Within PBEsol on HSE06 geometries, Nb_Zr–Ge_Zr in m-zirconia (-2 charge state, S = 1/2, symmetry close to C1) is found to have a spin population summed over all Ge atoms of 0.00 electrons, a spin population summed over all Nb atoms of 0.64 electrons, a spin population summed over all O atoms of 0.23 electrons and a spin population summed over all Zr atoms of 0.13 electrons.
N_O–Ge_Y in cubic yttrium oxide (Ia-3) (q = +1, S = 1/2, 6-fold coordinated Y site with a mean O–Y distance of 2.28 Å, approximate C1 symmetry) was studied in HSE06, where its spin population summed over all Ge atoms equals -0.01 electrons, its spin population summed over all N atoms equals 0.87 electrons, its spin population summed over all O atoms equals 0.14 electrons and its spin population summed over all Y atoms equals 0.01 electrons.
S on Ge's site next to a vacancy of Ge in diamond-cubic Ge (Fd-3m) (at the measured lattice, charge +1, spin 1/2, about Cs symmetry) was studied in HSE06 (remark: probably depends on the cell's size; sensitive to the k-mesh), where its spin population summed over all Ge atoms equals 0.99 electrons and its spin population summed over all S atoms equals 0.01 electrons.
Within PBEsol on HSE06 geometries, Hg_Si in zinc blende SiGe (ordered alloy, charge state 0, S = 1, approximate C3v symmetry) (remark: the ground state is unsure) is found to have a spin population summed over all Ge atoms of 1.12 electrons, a spin population summed over all Hg atoms of 0.17 electrons and a spin population summed over all Si atoms of 0.70 electrons.
Within PBEsol on HSE06 geometries, Hg_Ge in tetragonal germanium dioxide (charge -1, spin 1/2, about D2h symmetry) is found to have a spin population summed over all Ge atoms of 0.00 electrons, a spin population summed over all Hg atoms of 0.28 electrons and a spin population summed over all O atoms of 0.72 electrons.
S_Si–Ge_Si in silicon (S = 1/2 center, net charge +1, symmetry ~C3v) was studied in r²SCAN on HSE06 geometries, where its spin population summed over all Ge atoms equals 0.34 electrons, its spin population summed over all S atoms equals 0.05 electrons and its spin population summed over all Si atoms equals 0.61 electrons.